First-principles data

vdW-DF-cx gives orthorhombic Mg3WN3 (001) [No. 63] (6.6 Å thick) an E_vac − EF of 3.09 eV.
LDA gives P substituting for Si (site 2 of 5) in Ti2Si5C7 [R3m] (20% P) (remark: doubtful: the moment doesn't fit the electron count, so bands are partly filled on this k-mesh) a total spin moment per cell of 0.651 μ_B and a maximum spin magnetic moment on a single atom of 0.423 μ_B.
r²SCAN gives Zr substituting for Hf in HfTi5C3 [C2/m] (1 in 4) a substitution energy of 0.18 eV.
SevenNet-l3i5 (machine-learned potential) gives monoclinic CaLa3InSnGe4 [No. 6] a compression modulus of 55 GPa.